* MgTiCuIn (space group P4mm), (110) surface plane, 10.7 Å thick film: HSE06 computed energy band gap 0.0 eV
* Rb₂O (space group R-3m), (11-20) surface plane, 8.3 Å thick film: rVV10 computed energy band gap 0.3 eV
* Ti₄SnN₂O (space group Amm2): HSE06 computed energy band gap 0.0 eV
* Mg5STe2Se2 (space group Cm): HSE06 computed energy band gap 2.9 eV